## wurtzite ZnO (P63mc), K on Zn's site, charge -1
r²SCAN results
displacement of K from the lattice site: 0.11 Å